second transition state in the aqueous cleavage of the Ge-O bond of Ge(OH)3-OSiH3 (a cluster model of SiGe's oxide) by F⁻, 3 further explicit waters, etchant at 1 mol/L, associative path; at this point: Ge-O breaks
functional: ωB97M-V/SMD//B3LYP-D4
WBI(Ge–O_leaving): 0.09
net atomic charge of the germanium centre from intrinsic atomic orbitals: 1.80 e
IAO charge q(O) of the leaving atom: -1.04 e

the third transition state in the aqueous cleavage of the Ge-O bond of GeCl(OH)2-OGeH3 (a cluster model of GeO2) by HCl, 3 further explicit waters, etchant at 1 mol/L, its parts already together, associative path; at this point: Ge-O breaks
functional: ωB97M-V/SMD//B3LYP-D4
WBI(Ge–O_leaving): 0.17
net atomic charge of the germanium centre from intrinsic atomic orbitals: 1.43 e
IAO charge q(O) of the leaving atom: -0.83 e

the second transition state in the aqueous cleavage of the Ge-O bond of GeH(GeH3)2-OH (a cluster model of germanium) by HF2⁻, 3 further explicit waters, etchant at 1 mol/L, associative path; at this point: 2 H transfers
functional: ωB97M-V/SMD//B3LYP-D4
WBI(Ge–O_leaving): 0.45
net atomic charge of the germanium centre from intrinsic atomic orbitals: 0.57 e
IAO charge q(O) of the leaving atom: -0.81 e

the first transition state in the aqueous cleavage of the Ge-O bond of Ge(OGeH3)(OH)2-OGeH3 (a cluster model of GeO2) by H2O2 (keeping its O-O bond), 3 further explicit waters, etchant at 1 mol/L, associative path; at this point: Ge-O forms and 3 H transfers
functional: ωB97M-V/SMD//B3LYP-D4
WBI(Ge–O_leaving): 0.70
net atomic charge of the germanium centre from intrinsic atomic orbitals: 1.69 e
IAO charge q(O) of the leaving atom: -0.91 e
forming-bond Ge–O Wiberg index: 0.47

third transition state in the aqueous cleavage of the Ge-O bond of Ge(OH)3-OSiH3 (a cluster model of SiGe's oxide) by H3PO4, 3 further explicit waters, etchant at 1 mol/L, associative path; at this point: Ge-O breaks
functional: ωB97M-V/SMD//B3LYP-D4
WBI(Ge–O_leaving): 0.12
net atomic charge of the germanium centre from intrinsic atomic orbitals: 1.78 e
IAO charge q(O) of the leaving atom: -0.89 e

third saddle point along the reaction coordinate for Ge–O cleavage by HF2⁻ in water (GeO2 modeled as a Ge(OH)3-OGeH3 cluster), 3 further explicit waters, etchant at 1 mol/L, associative path; at this point: Ge-O breaks
functional: ωB97M-V/SMD//B3LYP-D4
WBI(Ge–O_leaving): 0.08
net atomic charge of the germanium centre from intrinsic atomic orbitals: 1.81 e
IAO charge q(O) of the leaving atom: -0.86 e

first transition state for Ge–O bond cleavage in Ge(OH)2F-OGe(OH)3 (GeO2 cluster model) by HCl in water, 3 further explicit waters, etchant at 1 mol/L, its parts already together, associative path; at this point: Ge-Cl forms
functional: ωB97M-V/SMD//B3LYP-D4
WBI(Ge–O_leaving): 0.79
net atomic charge of the germanium centre from intrinsic atomic orbitals: 1.83 e
IAO charge q(O) of the leaving atom: -0.93 e
forming-bond Ge–Cl Wiberg index: 0.07

second transition state in the aqueous cleavage of the Ge-O bond of Ge(OH)3-OH by H3PO4, 3 further explicit waters, etchant at 1 mol/L, associative path; at this point: Ge-O breaks
functional: ωB97M-V/SMD//B3LYP-D4
WBI(Ge–O_leaving): 0.11
net atomic charge of the germanium centre from intrinsic atomic orbitals: 1.79 e
IAO charge q(O) of the leaving atom: -0.77 e

first intermediate in the aqueous cleavage of the Ge-O bond of GeF3-OGe(OH)3 (a cluster model of GeO2) by F⁻, 3 further explicit waters, etchant at 1 mol/L, associative path; at this point: adduct
functional: ωB97M-V/SMD//B3LYP-D4
WBI(Ge–O_leaving): 0.75
net atomic charge of the germanium centre from intrinsic atomic orbitals: 1.91 e
IAO charge q(O) of the leaving atom: -0.94 e

second intermediate in the aqueous cleavage of the Ge-O bond of Ge(OH)3-OH by HF2⁻, 3 further explicit waters, etchant at 1 mol/L, associative path; at this point: adduct
functional: ωB97M-V/SMD//B3LYP-D4
WBI(Ge–O_leaving): 0.41
net atomic charge of the germanium centre from intrinsic atomic orbitals: 1.76 e
IAO charge q(O) of the leaving atom: -0.72 e
Ge-F Wiberg bond order (new bond): 0.49

first intermediate in the aqueous cleavage of the Ge-O bond of GeF3-OGe(OH)3 (a cluster model of GeO2) by H2O2 (keeping its O-O bond), 3 further explicit waters, etchant at 1 mol/L, associative path; at this point: adduct
functional: ωB97M-V/SMD//B3LYP-D4
WBI(Ge–O_leaving): 0.77
net atomic charge of the germanium centre from intrinsic atomic orbitals: 1.90 e
IAO charge q(O) of the leaving atom: -0.93 e

the second transition state in the aqueous cleavage of the Ge-O bond of Ge(OH)3-OSi(OH)3 (a cluster model of SiGe's oxide) by HCl, 3 further explicit waters, etchant at 1 mol/L, its parts already together, associative path; at this point: H transfer
functional: ωB97M-V/SMD//B3LYP-D4
WBI(Ge–O_leaving): 0.42
net atomic charge of the germanium centre from intrinsic atomic orbitals: 1.61 e
IAO charge q(O) of the leaving atom: -0.90 e

the second intermediate in the aqueous cleavage of the Ge-O bond of GeF3-OGe(OH)3 (a cluster model of GeO2) by HF, 3 further explicit waters, etchant at 1 mol/L, associative path; at this point: adduct
functional: ωB97M-V/SMD//B3LYP-D4
WBI(Ge–O_leaving): 0.62
net atomic charge of the germanium centre from intrinsic atomic orbitals: 1.84 e
IAO charge q(O) of the leaving atom: -0.95 e

first intermediate species in the splitting of the Ge–O linkage of Ge(OH)3–OGe(OH)3 (a molecular cluster model of GeO2) by H2SO4 attack in water, 3 further explicit waters, etchant at 1 mol/L, its parts already together, associative path; at this point: adduct
functional: ωB97M-V/SMD//B3LYP-D4
WBI(Ge–O_leaving): 0.72
net atomic charge of the germanium centre from intrinsic atomic orbitals: 1.75 e
IAO charge q(O) of the leaving atom: -0.93 e